Calculated properties

Formula & Symmetry & System & Functional & Result \\
\hline
Mg-Ag-Cu compound Mg$_5$Ag$_4$Cu & P4/mmm & nickel dopant on a silver site (8-fold site), 1 of 16 replaced & DFT (r2SCAN) & cell length a 3.241 angstrom; c lattice constant 16.41 angstrom; doped-site bond distance d$_{avg}$, averaged over the 8 nearest neighbours 2.728 angstrom; relative change in mean atomic volume -1.276 % \\
lanthanum gallium aluminum germanide La$_2$GaAl$_2$Ge & P$\bar{6}$m2 & - & DFT (r2SCAN) & cell length a 4.319 angstrom; c lattice constant 8.959 angstrom; ρ 5.439 g cm⁻³; mean nearest-neighbour distance 2.779 angstrom; minimum interatomic distance 2.494 angstrom \\
RuPd$_5$GeSi$_2$ & Amm2 & - & DFT (r2SCAN) & cell length a 3.705 angstrom; cell length b 11.17 angstrom; c lattice constant 6.305 angstrom \\
cobalt palladium antimonide CoPdSb$_2$ & P$\bar{3}$m1 & - & DFT (r2SCAN) & cell length a 3.976 angstrom; c lattice constant 5.388 angstrom; ρ 9.206 g cm⁻³; mean nearest-neighbour distance 2.604 angstrom; minimum interatomic distance 2.574 angstrom \\